DFT results

* AgBiNF [P3m1]: DFT-HSE06 calculated E$_g$ (direct) 2.080 eV
* B2NP [P-6m2]: DFT (LDA) (remark: without LO-TO splitting) ω$_{max}$(Γ) 1367 cm-1
* ZrNbN$_2$ [P4/mmm], (001)-plane biaxial strain: -1.5%: DFT-r2SCAN density of electronic states g(E) within roughly 0.2 eV on either side of the Fermi level 0.395 states/eV per atom, mean Fermi velocity ⟨v$_F$⟩ 9.127 10⁵ m/s
* AuSbTe$_2$ [R3m], (0001)-plane biaxial strain: -1.5%: PBE+D3(BJ) density of electronic states g(E) within roughly 0.2 eV on either side of the Fermi level 0.600 states/eV per atom, mean Fermi velocity ⟨v$_F$⟩ 8.015 10⁵ m/s
* AlCoNi [P3m1]: MACE-MPA-0 (machine-learned potential) (remark: without LO-TO splitting) ω$_{max}$(Γ) 332 cm-1
* SrCrSi3O9 [Cc]: DFT-r2SCAN maximum spin magnetic moment on a single atom 2.080 μ_B
* Ti$_4$Ta$_3$VC$_8$ [C2/m]: DFT (LDA) (remark: doubtful: it includes the strain energy of another functional's geometry) formation energy from the elements -0.86 eV per atom
* Sn$_2$CdIn [Fm$\bar{3}$m]: PET-OMAD-S (machine-learned potential) average volume per atom 25.0 A^3/atom